RbZn4P2As (No. 123) by MACE-MPA-0+D3(BJ) (machine-learned potential) → atomic volume 21.0 A^3/atom
intermetallic Ca2Pd3Sn2 (No. 160) by PBEsol (remark: without LO-TO splitting) → maximum zone-center phonon frequency (no LO-TO splitting) 241 cm-1
Cd2Zn2S3Se (No. 38) by PBE0-1/3+SOC → calculated E_g^dir 3.318 eV
Mg6SSe5 (No. 12) by PBEsol → ε(0) 17.4
LaThN2I (No. 11), at a pressure of 2 GPa by HSE06 → calculated E_g^dir 3.193 eV
Ti2N2Se (No. 164) by PBEsol → ΔE_f -1.44 eV atom⁻¹
intermetallic Sc8Zr2ZnIn (No. 139) by MACE-MPA-0 (machine-learned potential) → VRH shear modulus G 33.00 GPa, Young's modulus E in the Hill approximation 82.35 GPa, elastic stiffness constant C11 79.15 GPa, elastic stiffness constant C12 34.13 GPa, elastic stiffness constant C13 46.47 GPa, elastic stiffness constant C33 78.88 GPa
TiSe3 (titanium selenide) (No. 11), shear strain of +2.4% between the [010] and [100] directions by LDA → near-Fermi-level density of states (DOS, window half-width ≈ 0.2 eV) 0.183 states/eV per atom
NaScPb2O6 (R3), -0.5% biaxial strain in the (10-10) plane by HLE17 → calculated E_g^dir 1.382 eV
ScAuS2 (scandium gold sulfide) (No. 166) by r²SCAN → ΔE_f -1.41 eV atom⁻¹
Pd2Ni4ZnCd5 (I4/mmm), at 3 GPa by r²SCAN → unit cell dimension a 4.166 Å, unit-cell parameter c 20.19 Å, ρ 10.19 g/cm^3, mean nearest-neighbor separation 2.638 Å, shortest Cd nearest-neighbour distance 2.555 Å, longest Cd–X distance (X = first-shell neighbor) 3.181 Å
In4PSb3 (No. 160), -4.5% biaxial strain parallel to (0001) by r2SCAN+SOC → atomic volume 30.7 A^3/atom
marcasite-type OsN2 by HSEsol → lowest optical phonon frequency at Γ (imaginary shown as negative) 183.6 cm-1
SnGe6Si (No. 156), at a pressure of 1.5 GPa by PET-MAD-S 1.6 (machine-learned potential) → lowest optical phonon frequency at Γ (imaginary shown as negative) 41.82 cm-1
Ba2In2O5 (barium indium oxide) (No. 123) by SCAN+rVV10 → CBM effective mass 0.21 m0
RbYIn2F6 (rubidium yttrium indium fluoride) (No. 146), at a pressure of 1.5 GPa by DD-RSH-CAM → calculated E_g^dir 5.487 eV
LaBiScAlO6 (No. 146) by PBEsol+SOC → calculated E_g^dir 2.563 eV
Zn5S2Se3 (No. 44) by r²SCAN → ΔE_f -0.90 eV atom⁻¹
LiCu2VSe2S2 (No. 3) by LDA (remark: doubtful) → ε(0) 7.2
Ga2AlP2As (No. 44), +2% biaxial strain parallel to (010) by GFN1-xTB (tight binding) → strain-induced change in total energy 7.253 meV per atom, average in-plane stress (tensile positive) 2.554 GPa
Ti2AlN (titanium aluminum nitride) (No. 160) by r2SCAN+rVV10 → ρλ perpendicular to the c-axis 12.62 10⁻¹⁶ Ω m², out-of-plane (c-axis) ρλ product 18.82 10⁻¹⁶ Ω m², total energy with respect to the P63/mmc structure 26.15 meV per atom
Cs2CaI2Cl2 (No. 139) by vdW-DF3-opt2 → atomic volume 44.7 A^3/atom
MgSc2CAs (No. 123) by HSE06 → ΔE_f -0.75 eV atom⁻¹
Mn4PtNi (Cmmm) by r²SCAN (remark: doubtful: it relaxed to a cell whose proportions differ from the given one's by over 8%) → near-Fermi-level density of states (DOS, window half-width ≈ 0.2 eV) 0.658 states/eV per atom, spin polarisation in the vicinity of the Fermi level -54.77 %, VRH shear modulus G 53.89 GPa, Young's modulus E in the Hill approximation 135.1 GPa, maximum spin magnetic moment on a single atom 4.042 μ_B, Voigt-Reuss-Hill Poisson ratio ν_VRH 0.253
MgAg2GeO4 (No. 82) by r²SCAN (remark: doubtful) → directionally averaged hole effective mass (harmonic mean) 2.672 m0
Sr3Ag2Mg2P4 (strontium silver magnesium phosphide) (No. 164), +1% biaxial strain parallel to (10-10) by r²SCAN → atomic volume 23.7 A^3/atom
CaSr3S4 (calcium strontium sulfide) (No. 123) by HSE06 → calculated band gap E_g 3.40 eV
HfZrAsP (No. 186) by MS2 → atomic volume 18.8 A^3/atom
In2Ga3As2Sb3 (R3m) by r2SCAN+SOC → calculated band gap E_g 0.00 eV
WMoRu2 (I4/mmm) by HSE06 → near-Fermi-level density of states (DOS, window half-width ≈ 0.2 eV) 0.844 states/eV per atom, ⟨v_F⟩ 6.540 10⁵ m/s
Zn2SnGeN4 (I-4), -1% uniaxial strain along [001] by HSE06 → calculated band gap E_g 2.03 eV
KIrSe2 (potassium iridium selenide) (No. 166) by PBEsol → atomic volume 22.3 A^3/atom